An O atom (bonded to 4 In at 2.16 to 2.28 Å) in amorphous In2O3 (defect-free, quenched sample 2) was studied in LAK on r2SCAN geometries (remark: such values missed their lab check; a learned potential made the glass), where its ¹⁷O quadrupolar coupling constant C_Q equals -2.70 MHz.
intermetallic Y3Ni6Al2 in Im-3m (relaxed using the r2SCAN functional) was studied in PBEsol, where its ballistic-limit conductance per cross-sectional area, current crossing the (001) plane equals 0.285 ×10¹⁵ S/m², its ballistic-limit conductance per cross-sectional area, current crossing the (110) plane equals 0.289 ×10¹⁵ S/m² and its ballistic-limit conductance per cross-sectional area, current crossing the (111) plane equals 0.294 ×10¹⁵ S/m².
A Cl atom (in Cl3Hf; bonded to Hf; accepting an H bond from N; one of 2 alike) of the adsorbed product of the step N-H* + HfCl4 → N-HfCl3* + HCl on aminated monoclinic HfO2(001), with 3.8 bridging NH2 and 3.8 bridging OH per nm² (coverage 0.95 per nm²) was studied in r2SCAN on r2SCAN+rVV10 geometries (remark: the surface is metastable, as it has a lower form; the product may have lower forms), where its net Bader charge of the chlorine atom in the ground state equals -0.67 e, its Q_Bader of Cl (final state, incl. core-hole charge) equals 0.07 e, its core-hole-induced increase in the adsorbate's Bader electron count (overestimates CT) equals 0.20 and its full span of initial-state Cl 2p3/2 XPS shifts within the set of like atoms (highest − lowest) equals 0.27 eV.
An O atom (neighbours Ga at 1.81 Å (which has 4 O), Zn at 1.91 Å (4 O), Zn at 1.93 Å (4 O); 3.76 Å from the defect) at an O vacancy (charge 0; the missing O was bonded to 2 Ga and 1 Zn; nearest metals Ga at 1.6 Å, Ga at 1.6 Å, Zn at 2.9 Å, Zn at 3.4 Å and Zn at 3.4 Å) in amorphous Ga-Zn-O with Ga:Zn = 1:2 was studied in r²SCAN (remark: such values missed their lab check; a learned potential made the glass; includes a lasting rearrangement of the glass), where its ¹⁷O quadrupolar coupling constant C_Q equals 5.68 MHz and its EFG tensor asymmetry equals 0.18.
Within r²SCAN, an In atom (bonded to 5 O and 1 H; to 6 O without the defect; 1.98 Å from the defect) at an O vacancy holding one H (charge +1; as H on metal; the missing O was bonded to 3 In and 1 Ga; nearest metals In at 2.2 Å, Ga at 2.3 Å, In at 2.3 Å, In at 2.7 Å and Ga at 3.6 Å) in amorphous InGaZnO4 (remark: such values missed their lab check, which had only other elements; a learned potential made the glass) is found to have a ¹¹⁵In NQCC (C_Q) of 195 MHz and an EFG tensor asymmetry of 0.83.
Within LDA, the perovskite compound LaAlO3 ((111) layer biaxially strained by +2%, R-3c space group, pseudocubic axes a, b, c sorted from shortest to longest) (remark: the same calculation in r2SCAN+rVV10 missed its lab check; r2SCAN+rVV10 missed a lab check of how strain shifts anatase's soft mode) is found to have a soft-mode frequency ωs in the a direction of 172 cm^-1, a frequency of the b-polarised soft phonon of 172 cm^-1, a soft-mode frequency (E ∥ c) of 172 cm^-1, a Δε_soft/ε_ion along a of 0.28, a soft-mode fraction of the ionic dielectric tensor component ε_ion,bb of 0.28 and a ratio of the soft-mode dielectric strength to the ionic permittivity along c of 0.29.
Within r²SCAN, an O atom (bonded to 4 In; 3.49 Å from the defect) at interstitial H (charge -1; as a hydroxyl; nearest metals Ga at 2.4 Å, In at 2.7 Å, In at 2.7 Å, In at 2.8 Å and In at 2.8 Å) in non-crystalline In–Ga–Zn oxide with [In]:[Ga]:[Zn] = 2:1:1 (remark: not checked against measurements; a learned potential made the glass; metals trap two of the electrons, and in HSE06 such forms are almost never as stable as charge +1; without the cell's charged background, about 0.2 eV higher per unit of positive charge; with the core hole its sign may differ) is found to have an O 1s binding energy shift in the initial-state approximation, relative to the O mean in the pristine film of 0.16 eV and a ΔEB(O 1s, initial state) with respect to the same site in the defect-free cell of -0.20 eV.
A surface N atom (bonded to H and 2 Si; 0.1 Å below the adsorbate-free surface's top heavy atom) beside reacted HF (split into F (on Si) and H (on N)) on clean β-Si3N4(10-10) surface (θ = 0.76 nm⁻²) was studied in PBEsol ΔSCF on r2SCAN+rVV10 geometries (remark: its lab check passed, but had no case like this; other products may be lower), where its N 1s binding energy (referenced to the vacuum level of the adsorbate-free surface, calibrated to one measured line) equals 403.50 eV and its N 1s binding energy shift relative to the substrate peak equals -0.16 eV.
A Cl atom (in Cl4HOSi2; bonded to Si; one of 4 alike) of the adsorbed product of the step O-Si(SiCl3)Cl2* + H2O → O-Si(SiCl3)Cl(OH)* + HCl (earlier: Si2Cl6 binds at O-H and loses Cl as HCl; SiCl3 = trichlorosilyl) on low-cristobalite SiO2 (101) facet terminated by single silanols at 4.9/nm² (θ = 0.61 nm⁻²) was studied in r2SCAN+rVV10 (remark: the product may have lower forms), where its r(Cl-Si) equals 2.03 Å and its height above the topmost non-hydrogen atom of the adsorbate-free surface equals 4.8 Å.
Within HSE06-D3(BJ)//r2SCAN+rVV10, the reaction H* + H* → H2(g) (recombinative desorption) at the two atoms of the upper terrace's last dimer (Si-H and Si-H) on otherwise clean silicon (001) surface with (2×1) terraces separated by rebonded SB steps (surface cell area 4.73 nm²) (remark: not checked against measurements; the steps were kept buckled, though a level form with spins is lower in some methods) is found to have a ΔE(ads. products), pre-desorption reaction energy of 1.92 eV.
N2* dissociation to 2 N* on Ir(211) was studied in rev-vdW-DF2 (remark: a much lower path may exist), where its length of the breaking N-N bond at the TS equals 1.75 Å, its TS imaginary mode frequency with a frozen slab (absolute value) equals 465 cm^-1, its q_Bader(ads) at the TS equals -1.15 e and its zero-point energy contribution to the forward activation barrier equals -0.06 eV.
N2/Ru(10-11) was studied in detailed balance with unit sticking on r2SCAN+rVV10//rev-vdW-DF2 (remark: the same calculation in rev-vdW-DF2 missed its lab check on binding energies), where its lg(k_des/s⁻¹) at T = 200 °C equals 5.6, its lg(k_des/s⁻¹) at T = 300 °C equals 7.5 and its lg(k_des/s⁻¹) at T = 400 °C equals 8.8.
Within HSE06-D3//r2SCAN+rVV10, HCOOH adsorbed on bare rutile SnO2(110) (coverage 0.78 per nm², reacted: split into CHO2 (on Sn) and H (on O), 1 O-H bond opened) (remark: depends on the slab's thickness; other products may be lower) is found to have a reactive adsorption energy relative to the gas-phase molecule (negative = exothermic) of -2.96 eV.
polar orthorhombic (Pca21) ZrO2 with Y on 6.25% of the cation sites and Ta on 6.25% of the cation sites ((001) film at 0% biaxial strain, one quasi-random Zr28Y2Ta2O64 cell, uniform polarization reversal with oxygen crossing the cation planes, through Pbcm) was studied in LDA (remark: not checked against measurements), where its energy barrier to polarisation reversal, ΔEb equals 131.0 meV per formula unit, its energy difference between the reversed and initial states at fixed dopant positions equals -0.5 meV per formula unit and its half of the polarisation reversal 2P_s along the c-axis equals 66.5 μC/cm².
Within harmonic transition-state theory on optB88-vdW//rev-vdW-DF2, Mo(PF2)2(PF3)3(ads) → Mo(PF2)2(PF3)2(ads) + PF3(ads) on Mo(110) (remark: the same calculation in rev-vdW-DF2 missed its lab check on barriers; a bond is so stretched that an adsorbate may be little more than its pieces; the barrier may be too low, as DFT didn't follow the whole path) is found to have a log10(k1/s⁻¹), forward step, T = 200 °C of 10.4, a log10(k1/s⁻¹), forward step, T = 300 °C of 10.8 and a log10(k1/s⁻¹), forward step, T = 400 °C of 11.1.
Within r2SCAN+rVV10, the reaction O-H* + ZrCp(NMe2)3 → O-Zr(C5H5)(NMe2)2* + HNMe2 (first ligand exchange) on amorphous Ta2O5 with 4.7 OH per nm² (1.27 nm² cell) (remark: one patch of a glass that a learned potential made) is found to have a ΔE_ZPE of adsorption, prior to reaction of 0.03 eV and a change in the reaction energy on including ZPE, for separated reactants going to separated products of 0.06 eV.
Al(CH3CH(CH2)CH3)(Me-amd) dissociation to Al(CH3CH(CH2)CH3) + Me-amd on NiAl(110) (Al/Ni-terminated, all species adsorbed) (Me-amd: N,N'-dimethylacetamidinate) was studied in optB88-vdW//rev-vdW-DF2 (remark: the same calculation in rev-vdW-DF2 missed its lab check; the saddle has no imaginary mode on a rigid slab), where its activation energy from the adsorbed reactant equals 0.69 eV.
the gas-phase dissociative ionization e⁻ + FeCp(CO)2 → FeCp(CO) + CO⁺ + 2 e⁻ was studied in r2SCAN-D4//ωB97X-D3(BJ) (remark: not checked against measurements), where its thermochemical threshold at 0 K equals 15.80 eV.
A Ga atom (bonded to 4 O; 3.28 Å from the defect) at interstitial H (charge -1; as H on metal; nearest metals Ga at 1.6 Å, In at 1.8 Å, Ga at 3.3 Å, In at 3.3 Å and In at 3.5 Å) in amorphous In-Ga-O with In:Ga = 1:1 was studied in r²SCAN (remark: such values missed their lab check; a learned potential made the glass; usually not the lowest form at this charge; includes a lasting rearrangement of the glass), where its NQCC C_Q for Ga-71 equals -12.4 MHz and its EFG tensor asymmetry equals 0.77.
substitutional silicon on the hafnium site in a monoclinic HfO2(010) capacitor with two Mo(110) electrodes and 5.6 extra oxygen atoms per square nanometer (in m-HfO2, 3.1 Å from the outermost atomic plane of the electrode at interface 1, coordinated by 7 O, 9.4×10¹³ cm⁻²) was studied in LAK (remark: one site in one model; includes another atom's leaving its site; not checked against measurements), where its E^f (electrode Fermi level, μ_Si from Si, μ_Hf from hcp Hf) equals 3.53 eV.
A Zn atom (bonded to 4 O at 1.92 to 2.16 Å) in amorphous Ga-Zn-O with Ga:Zn = 1:1 (non-defective cell, melt-quench realization 1) was studied in HSE06 on r2SCAN geometries (remark: such values missed their lab check; a learned potential made the glass), where its C_Q(⁶⁷Zn) equals 26.4 MHz.
Within RPBE on r2SCAN geometries, Ge diffusing by the vacancy mechanism in intermetallic RuAl in Pm-3m (replacing aluminum, paired with a vacancy on the Al sublattice, rich limits from elemental solids or vacancy formation energy falling to zero, secondary compounds ignored) (remark: the same calculation in r2SCAN missed its lab check; a structure wasn't relaxed in its final electronic state; an upper bound; the vacancy wasn't relaxed in its final electronic state; diffusion in real samples may be far faster) is found to have a diffusion activation energy at the equilibrium vacancy concentration under Ru-rich conditions of 5.07 eV and a diffusion activation energy at the equilibrium vacancy concentration under Al-rich conditions of 6.34 eV.
Within HSE06, polar orthorhombic (Pca21) HfO2 with Sb on 18.8% of the cation sites and compensating vacancies on 4.69% of the O sites (stress-free, one quasi-random Hf26Sb6O61 cell) (remark: not checked against measurements) is found to have a calculated bandgap (counting any defect levels) of 3.6 eV.
Within scalar-relativistic CCSD(T), the Be–Ar pair (neutral atoms, isolated) (lowest-lying state found, measured from the free-atom dissociation limit) (remark: not checked against measurements) is found to have a potential energy of interaction with the atoms 0.7 Å apart of 98.71 eV, a potential energy of interaction with the atoms 0.8 Å apart of 67.10 eV, a potential energy of interaction with the atoms 0.9 Å apart of 44.86 eV, a potential energy of interaction with the atoms 1 Å apart of 29.59 eV, a potential energy of interaction with the atoms 1.1 Å apart of 19.47 eV and a potential energy of interaction with the atoms 1.2 Å apart of 12.92 eV.